{"compound": "low-density amorphous InGaZnO₄ (5.24 g/cm³)", "system": "Zn atom (bonded to 4 O; 3.16 Å from the defect) at an O vacancy holding one H (charge -1; as H on metal; the missing O was bonded to 1 In, 1 Ga and 1 Zn; nearest metals In at 1.5 Å, Ga at 1.7 Å, Zn at 1.9 Å, Zn at 3.4 Å and Zn at 3.4 Å)", "method": "LAK on r²SCAN geometries", "remark": "such values missed their lab check; a learned potential made the glass; metals trap two of the electrons, and in HSE06 such forms are almost never as stable as charge +1", "⁶⁷Zn NQCC (C_Q) [MHz]": -16.9}